Calculated properties

* NbAl3 (space group I4/mmm), He trapped at a vacancy of Nb, He next to 12 Al: r²SCAN lowest of the three local vibrational mode energies of He (host atoms fixed) 52 meV, intermediate ħω of the three localized He modes in a rigid host lattice 52 meV, ħω_max of the three He modes (fixed host) 56 meV